NbTaO₅ in Pm, monoclinic, +1.6% biaxial strain in the (001) plane by GGA-PBEsol (remark: doubtful) → hole effective mass (harmonic mean over directions) 2.195 m0
PdPtSe₃S in P1, triclinic by MACE-MPA-0 (machine-learned potential) (remark: doubtful: it includes the strain energy of another functional's geometry) → ΔEf -0.30 eV atom⁻¹
MgS in P6₃mc, hexagonal, started as P63mc by r²SCAN → B0 61 GPa; vs expt.: MgS (Fm-3m): bulk modulus = 78.9 GPa
MnTe5F in P-1 by rev-vdW-DF2 → density 6.217 g/cm³, mean nearest-neighbour (NN) spacing 2.648 Å, unit-cell parameter a 4.213 Å, b 5.762 Å, lattice parameter c 8.002 Å, average first-shell bond length around the Te site 2.898 Å
Ru₂V₂Ti₂ZrHf in P4̄m2, tetragonal, on the lattice of HfZrTi2Mn2Ru2 by GGA-PBEsol → mean nearest-neighbour (NN) spacing 2.672 Å, average distance from the V site to its 8 nearest neighbors 2.678 Å
Al₁₀MgO₁₆ in R3m, rhombohedral, -1.6% uniaxial strain along [1-100] by PET-OMAD-S (machine-learned potential) → strain energy per atom 2.315 meV atom⁻¹, uniaxial normal stress (compression negative) -4.948 GPa
Al₅Pt₂Co₂Rh in P4/mmm, tetragonal by TM → near-Fermi-level density of states (DOS, window half-width ≈ 0.2 eV) 0.376 states/eV per atom, spin polarisation near the Fermi level 30.36 %, maximum site-projected spin moment 0.504 Bohr magnetons
MoTaTi₂Ge₂ in Pmc2₁, orthorhombic by r²SCAN → near-Fermi-level density of states (DOS, window half-width ≈ 0.4 eV) 0.353 states/eV per atom
Ni₄PtPdMn₄ in P4/m, tetragonal by GGA-PBEsol → near-Fermi-level density of states (DOS, window half-width ≈ 0.2 eV) 0.624 states/eV per atom, spin polarisation near the Fermi level 30.08 %, maximum site-projected spin moment 3.397 Bohr magnetons, magnetocrystalline anisotropy energy per unit volume (positive values favor an easy axis) 2.811 MJ/m³, orbital magnetic moment of the most magnetic element 0.023 Bohr magnetons, modulus of rigidity (Hill average) 75.05 GPa
MgPbSSe in R3m, rhombohedral, at 4 GPa by r²SCAN → volume strain εV -5.551 %
VHf2SSe5 in Cm by HSE06+D3(BJ) → maximum site-projected spin moment 1.740 Bohr magnetons
CoFeTaTi in F4̄3m, cubic by GGA-PBEsol (remark: without LO-TO splitting) → highest phonon wavenumber at q = 0 (without LO–TO splitting) 256 1/cm